Computed values

Task: estimate the DFT-r2SCAN result for Nb4CoRh5 in P-1.
Answer: electron occupation of the 4d subshell per niobium atom 4.1, Nb 4d-band center vs. EF (occupied states) -2.79 eV, electron occupation of the 3d subshell per cobalt atom 7.7, Co 3d-band center vs. EF (occupied states) -2.17 eV, electron occupation of the 4d subshell per rhodium atom 8.2 and Rh 4d-band center vs. EF (occupied states) -3.11 eV

Q: What does DFT-r2SCAN give for HfTi2Ni3PdAs4 in Pm?
A: The electron occupation of the 4d subshell per palladium atom is 9.1, the Pd 4d-band center vs. EF (occupied states) is -4.07 eV, the electron occupation of the 4s subshell per arsenic atom is 1.6, the As 4s-band center vs. EF (occupied states) is -12.33 eV, the electron occupation of the 4p subshell per arsenic atom is 3.8 and the As 4p-band center vs. EF (occupied states) is -4.49 eV.

Task: estimate the DFT-r2SCAN result for Ca2Ag5Zn12 in R-3m.
Answer: plasma frequency ωp 4.72 eV, RMS Fermi velocity 6.69 ×10⁵ m/s, product of electrical resistivity ρ and carrier mean free path λ 16.5 ×10⁻¹⁶ Ω m², minimum plasma frequency 4.57 eV, maximum plasma frequency 5.02 eV and resistivity–mean free path product along the best axis 15.3 ×10⁻¹⁶ Ω m²

Task: estimate the r2SCAN+rVV10 result for Ra2US6 in P42/nmc.
Answer: distance to the convex hull 0.0 meV per atom, atomization energy per atom 4.82 eV per atom, density 6.00 g/cm^3 and heat of formation with spin-orbit effects included -1.728 eV per atom

Q: What does r2SCAN+rVV10 give for C5H7Cl2NO2 in P21/c?
A: The electron effective mass me* along the b direction is 3.0 m_0, the electron effective mass along a direction 14° from [100] is 3.1 m_0 and the conduction-band effective mass at 14° from the normal to the (001) plane is 8.3 m_0.

Task: estimate the DFT-r2SCAN result for Ti3GeC in Cmcm.
Answer: plasma frequency ωp 3.79 eV, RMS Fermi velocity 3.52 ×10⁵ m/s, product of electrical resistivity ρ and carrier mean free path λ 12.8 ×10⁻¹⁶ Ω m², minimum plasma frequency 2.71 eV, maximum plasma frequency 5.10 eV and resistivity–mean free path product along the best axis 7.27 ×10⁻¹⁶ Ω m²

Task: estimate the DFT-r2SCAN result for PdPt7Bi2As2 in I4/mmm.
Answer: electron occupation of the 4d subshell per palladium atom 9.2, Pd 4d-band center vs. EF (occupied states) -2.63 eV, electron occupation of the 5d subshell per platinum atom 8.9, Pt 5d-band center vs. EF (occupied states) -3.39 eV, electron occupation of the 6s subshell per bismuth atom 1.9 and Bi 6s-band center vs. EF (occupied states) -11.06 eV

Task: estimate the DFT-r2SCAN result for Mg3In13 in P4/mmm.
Answer: real dielectric function ε1(633 nm) -43 and ε″(633 nm) 13